First-principles data

Rb2KInI2Br2 (P2/m); r2SCAN0+SOC; formation energy referenced to the P2/m phases of Rb2KInBr4 and Rb2KInI4 15.51 meV atom⁻¹